r2SCAN run on intermetallic Ta₄Ir₅In (Pmmm) finished: wavelength at the reflectance minimum = 740 nm, reflectivity at the dip = 45 %